First-principles data

Within r2SCAN meta-GGA, an O atom (bonded to 2 In, 1 Ga and 1 Zn; 3.02 Å from the defect) at an O vacancy holding one H (charge -1; as H on metal; the missing O was bonded to 1 Ga and 3 Zn; nearest metals Zn at 1.8 Å, Zn at 1.9 Å, Zn at 2.0 Å, Ga at 3.0 Å and In at 3.3 Å) in InGaZnO4 with an amorphous structure (remark: not checked against measurements; a learned potential made the glass; it may ionize in a larger cell; metals trap two of the electrons, and in HSE06 such forms are almost never as stable as charge +1; without the cell's charged background, about 0.2 eV higher per unit of positive charge; with the core hole its sign may differ) is found to have an initial-state O 1s binding-energy shift (relative to its element's mean in the defect-free film) of 0.33 eV and an initial-state O 1s binding-energy shift (relative to the same atom without the defect) of -0.05 eV.